amorphous indium gallium zinc oxide with an atomic ratio of In:Ga:Zn = 1:3:6, Zn atom (bonded to 4 O; 3.20 Å from the defect) at two interstitial H from a split H2 (charge 0; as one H on metal and a hydroxyl; the metals nearest to either H are Zn at 1.7 Å, Zn at 1.8 Å, Ga at 2.3 Å, Zn at 2.5 Å and In at 2.7 Å)
functional: HSE06 on r2SCAN geometries
remark: such values missed their lab check; a learned potential made the glass; the sign means little, as η is near 1
nuclear quadrupole coupling constant C_Q of ⁶⁷Zn: -15.1 MHz

monoclinic Ga₂O₃, Se-for-O substitution (SeO), charge +3, spin 1/2, on the O site with 3 Ga at a mean 1.91 Å, about C1 symmetry, nucleus: Ga with 4 O at 1.81 to 1.89 Å, 3.1 Å from the atom with the most spin
functional: PBEsol on HSE06 geometries
remark: this charge is never the stable one; the sign means little, as η is near 1
nuclear quadrupole coupling constant (NQCC) of gallium-69: 14.3 MHz

Al(CH3CH(CH2)CH3)2(EtCp) adsorbed on Al/Ru-terminated RuAl(110)
functional: rev-vdW-DF2
remark: an adsorbate's ring lies on the surface, and has nearly left its metal; some starts fell apart, so it may be short-lived
max. C-H bond length (adsorbate): 1.16 Å
d_max(C-C) within the adsorbate: 1.54 Å

monoclinic ZrO2 (space group P21/c), Al on Zr's site next to Ga on Zr's site, charge -2
functional: r²SCAN
net Bader charge of one oxygen atom located 1.2 Å from the centre of the defect: -1.42 e
q_Bader(O) for one atom 2.1 Å from the defect center (lower of 2 distinct values at this distance): -1.40 e
q_Bader(O) for one atom 2.1 Å from the defect center (higher of 2 distinct values at this distance): -1.29 e
net Bader charge of one oxygen atom located 2.4 Å from the centre of the defect: -1.29 e
net Bader charge of one oxygen atom located 2.7 Å from the centre of the defect: -1.34 e
average Bader charge of 2 O atoms 2.9 Å from the defect center: -1.37 e

wurtzite ZnO (space group P63mc), Ag on Zn's site next to In on Zn's site, charge 0
functional: r²SCAN
remark: such values missed their lab check
ΔEB(O 1s) w.r.t. perfect bulk (initial-state approx., 1 atom, 1.4 Å from defect center): -0.07 eV
ΔEB(O 1s) w.r.t. perfect bulk (initial-state approx., 1 atom, 2.3 Å from defect center): 0.55 eV
initial-state contribution to the O 1s XPS binding-energy shift from the pristine crystal, averaged over 2 atoms 2.7 Å from the defect centre: -0.53 eV
initial-state contribution to the O 1s XPS binding-energy shift from the pristine crystal, averaged over 2 atoms 3.3 Å from the defect centre: 0.47 eV
ΔEB(O 1s) w.r.t. perfect bulk (initial-state approx., 1 atom, 3.8 Å from defect center): -0.52 eV
ΔEB(O 1s) w.r.t. perfect bulk (initial-state approx., 1 atom, 4.6 Å from defect center): 0.26 eV

reaction Ni(CO)4* → Ni(CO)3* + CO* on Ni-terminated δ-Ni2Si(100) (axes b < a < c) precovered with 4.8 I per nm², slab cell with a surface area of 1.05 nm²
functional: harmonic transition-state theory on optB88-vdW//rev-vdW-DF2
remark: the same calculation in rev-vdW-DF2 missed its lab check on clean surfaces' barriers; the layer rearranges into a higher form than its reference, and a lower one may exist; it may split as it lands; the saddle has no imaginary mode on a rigid slab; may be too fast, as any rise to the separated fragments isn't counted
log10(k1/s⁻¹), forward step, T = 200 °C: 12.2
log10(k1/s⁻¹), forward step, T = 300 °C: 12.3
log10(k1/s⁻¹), forward step, T = 400 °C: 12.3

thermal ALD of MoSi₂ on Mo/Si-terminated tetragonal MoSi₂(110) from Mo(C₆H₆)₂, then SiH₄, then H₂, doses: 10 Pa for 2 s then 100 Pa for 10 s then 100 Pa for 10 s, with 5 s purges
functional: a mean-field microkinetic model on optB88-vdW//rev-vdW-DF2 (worse than guessing on published processes)
remark: this model missed its lab check; the model has no sink for the precursor's carbon, so any that stays limits growth; self-limited growth, with solid SiC favoured
net Mo gain per ALD cycle at a substrate temperature of 300 °C: 0.57 atoms/nm²
net Si gain per ALD cycle at a substrate temperature of 300 °C: 1.1 atoms/nm²

ferroelectric orthorhombic HfO₂, F-for-O substitution paired with an Y-for-Hf substitution (FO–YHf), charge -1, spin 1/2, on the O site with 3 Hf at a mean 2.10 Å, about C1 symmetry, nucleus: F with 2 Hf at 2.16 to 2.20 Å and 1 Y at 2.36 Å, part of the defect, 2.16 Å from the atom with the most spin
functional: HSE06
remark: this charge is never the stable one; the electron may be partly the host's own
spin density integrated over the atom's Voronoi cell: 0.008 electrons

hydroxylated anatase TiO₂(001) surface (4.7 terminal OH/nm²), C atom (bonded to 3 H and Si; one of 3 alike) of intact adsorbed trimethyl(pyrrolidino)silane, 0.78 nm⁻² coverage
functional: r2SCAN ΔSCF on r2SCAN+rVV10 geometries
remark: not checked against measurements; the real surface's full reconstruction is left out; at best metastable, as a reacted form is lower
core-level C 1s binding-energy shift (relative to C bonded to 3 H and Si in gaseous SiMe3(NC4H8)): -0.20 eV
initial-state part of the C 1s shift (relative to C bonded to 3 H and Si in gaseous SiMe3(NC4H8)): 0.95 eV
final-state (screening) part of the C 1s shift (relative to C bonded to 3 H and Si in gaseous SiMe3(NC4H8)): -1.15 eV

amorphous indium gallium zinc oxide with an atomic ratio of In:Ga:Zn = 3:2:1, O atom (neighbours Ga at 1.90 Å (which has 5 O), In at 2.15 Å (6 O), Zn at 2.20 Å (5 O), In at 2.27 Å (5 O)), pristine, quenched model 3, 1 eV broadening, energies calibrated against the measured ZnO peak
functional: LAK with a full core hole on r2SCAN geometries
remark: such values missed their lab check; a learned potential made the glass
O K-edge XANES onset energy at σ = 0.25 Mb: 531.99 eV
O K-edge XAS intensity-weighted average energy (IWAE, 528–548 eV): 538.53 eV
O K-edge NEXAFS peak position (1st of 4): 534.1 eV
O K-edge NEXAFS peak energy (2nd peak out of 4): 538.4 eV
O K-edge absorption peak energy (3rd of 4 peaks): 541.4 eV
oxygen K-edge absorption peak energy (4th of 4 peaks): 544.9 eV

N-covered W(110) at a coverage of 4.7 N atoms/nm², starting from the clean surface, 0.85 nm² slab cell
functional: r2SCAN+rVV10
remark: from a provisional projection
initial mean ICOHP of intact W–W backbonds, surface W later bonded to 1 added N: -2.60 eV
post-modification mean ICOHP of surviving W-W back bonds at surface W bonded to 1 added N: -2.33 eV

gaseous FSO3H, name: fluorosulfonic acid
functional: binary-encounter-Bethe (BEB) theory on G0W0 levels//ωB97X-D3(BJ)
remark: not checked against measurements
Maxwellian-averaged ionization rate coefficient at an electron temperature of 2 eV: 3.3e-17 m³/s
Maxwellian-averaged ionization rate coefficient at an electron temperature of 3 eV: 4.8e-16 m³/s
Maxwellian-averaged ionization rate coefficient at an electron temperature of 5 eV: 4.9e-15 m³/s
Maxwellian-averaged ionization rate coefficient at an electron temperature of 10 eV: 3.6e-14 m³/s

CoCp2 adsorbed on fluorinated bixbyite Y2O3(111), with 3.1 bridging F per nm², non-dissociative adsorption, θ = 0.52 nm⁻²
functional: r2SCAN+rVV10
remark: not checked against measurements
adsorption energy (negative if bound): -1.26 eV

bixbyite In2O3 (space group Ia-3), Zn on In's site next to Zr on In's site, in its lowest form at each charge
functional: HSE06
remark: not checked against measurements
lowest principal elastic dipole moment at charge 0 (positive sign: defect expands the lattice): -5.8 eV
second-largest principal component of the elastic dipole tensor for charge state 0 (positive if the defect expands the lattice): -4.6 eV
maximum eigenvalue of the elastic dipole tensor Pij for q = 0 (positive = expansive): -4.3 eV

amorphous InGaO_x (In/Ga = 1/5), In atom (neighbours O at 2.11, 2.14, 2.16, 2.24, 2.34 and 2.36 Å; nearest metal Ga at 3.14 Å; 3.28 Å from the defect) at interstitial H (charge +1; as a hydroxyl; nearest metals Ga at 2.3 Å, Ga at 2.5 Å, In at 2.8 Å, Ga at 2.8 Å and In at 3.3 Å)
functional: HSE06 ΔSCF on r2SCAN geometries
remark: not checked against measurements; a learned potential made the glass; includes a lasting rearrangement of the glass; without the cell's charged background, about 0.2 eV higher per unit of positive charge
In 3d BE shift vs. mean In BE of the defect-free film: 0.19 eV

otherwise clean GaN(10-10), reaction Ga(CH3)3(g) + NH2* → NH(Ga(CH3)2)* + CH4(g) (exchange with a surface group; the two bonds swap partners) at a surface Ga atom, a neighbouring N bears H, 1.32 nm² cell
functional: rev-vdW-DF2//r2SCAN+rVV10
remark: not checked against measurements; a higher saddle may lie on the way; the saddle covers only a later part of the step
energy barrier measured from the start of the path: 1.46 eV
transition state energy with respect to the isolated reactants: -1.20 eV

gas-phase reaction Zr(OtBu)4 + H2O → Zr(OH)(OtBu)3 + tBuOH
functional: ωB97M-V//PBE0-D3(BJ)
remark: not checked against measurements
ΔG_rxn at 298 K and 1 bar: 5 kJ mol⁻¹
ΔG_rxn at 500 K and 1 bar: -3 kJ mol⁻¹
ΔG_rxn at 700 K and 1 bar: -13 kJ mol⁻¹

zinc-blende GaAs (space group F-43m), Si on Ga's site next to Zn on Ga's site, charge 0, atom: Zn with 4 As at 2.43 to 2.48 Å, part of the defect
functional: r²SCAN
net Bader charge on Zn in the ground state: 0.56 e

amorphous indium gallium zinc oxide with an atomic ratio of In:Ga:Zn = 1:4:1, O atom (bonded to 2 Ga and 1 Zn at 1.82 to 2.02 Å), non-defective cell, melt-quench realization 7
functional: LAK on r2SCAN geometries
remark: such values missed their lab check; a learned potential made the glass
NQCC C_Q for ¹⁷O: 5.85 MHz

first transition state in the aqueous cleavage of the Si-O bond of Si(CH2Cl)(CH3)2-OSiH3 (a cluster model of a silylated oxide or low-k film) by OH⁻, 3 further explicit waters, etchant at 1 mol/L, associative path; at this point: Si-O forms
functional: ωB97M-V/SMD//B3LYP-D4
Si-O Wiberg bond order (bond to the leaving group): 0.62
intrinsic atomic orbital (IAO) charge on the Si center: 1.53 e
IAO charge on the leaving O: -1.02 e
Si-O Wiberg bond order (forming bond): 0.15

reaction Cu(cod)* → Cu* + cod* on Al/Cu-terminated η2-CuAl(001) (axes b < c < a), cod: 1,5-cyclooctadiene
functional: r2SCAN+rVV10//rev-vdW-DF2
remark: the same calculation in rev-vdW-DF2 missed its lab check
activation energy from the adsorbed reactant: 1.47 eV

gas-phase silyl group transfer between Ta(CH₃O)₅ and Si₂H₆ producing Ta(CH₃O)₄(SiH₃) and SiH₃OCH₃
functional: transition-state theory with Eckart tunneling on r2SCAN-D4//ωB97X-D3(BJ)
remark: not checked against measurements
log10 of the bimolecular rate constant in cm³/(molecule·s) at 100 °C (high-pressure limit): -27.1
log10 of the bimolecular rate constant in cm³/(molecule·s) at 200 °C (high-pressure limit): -24.7
log10 of the bimolecular rate constant in cm³/(molecule·s) at 300 °C (high-pressure limit): -23.1
log10 of the bimolecular rate constant in cm³/(molecule·s) at 400 °C (high-pressure limit): -22.0

α-Al₂O₃ (space group R3̄c, #167), Ta at an interstitial site (Taᵢ), net spin moment: 0 μB for charge +3, 1 μB for charge +2, metastable defect configuration for charge +2
functional: HISS
remark: one charge is never the lowest (negative U); it has rearranged away from the named sites; from an extrapolated curve; such barriers missed their lab check, and real ones can be far lower
classical electron trapping barrier from configuration-coordinate potential energy curves, defect charge +3 before capture: 1.10 eV

homogeneous gas-phase step Cu(Me-amd) + NH₂ ⟶ Cu(CH₃NC(CH₂)NCH₃) + NH₃, with Me-amd = N,N'-dimethylacetamidinate, Me-amd: N,N'-dimethylacetamidinate
functional: PBE0-D3(BJ)//ωB97X-D3(BJ)
remark: the same calculation in ωB97M-V missed its lab check on activation energies
activation enthalpy at 298 K relative to the separated reactants on the doublet surface: -29.0 kJ mol⁻¹